| formula | space group | system | theory | remark | hole effective mass (harmonic mean over directions) [m_0] |
|---|---|---|---|---|---|
| Sc2GaN3 | I4/mmm | - | GGA-PBEsol | - | 0.338 |
| monoclinic tin chloride (SnCl4) | P2/c | - | r2SCAN+D3(BJ) | doubtful | 1.981 |
| Ba2TeSe | P4/nmm | 4 + 4 superlattice | GGA-PBEsol | - | 0.379 |
| trigonal ordered Na0.5Li0.5AlS2 | P3m1 | 1 + 1 superlattice | GGA-PBEsol | doubtful: the gap is so narrow that the bands may be inverted | 0.949 |
| CsSnClI2 | P4/mmm | - | GGA-PBEsol | doubtful: the gap is so narrow that the bands may be inverted | 0.036 |
| KSnP | P63mc | - | LAK | - | 0.468 |
| trigonal ordered SnS0.5Se1.5 | P3m1 | - | PBE+D3(BJ) | - | 0.696 |
| tetragonal magnesium lanthanum oxide (MgLa2O4) | I4/mmm | - | GGA-PBEsol | - | 1.749 |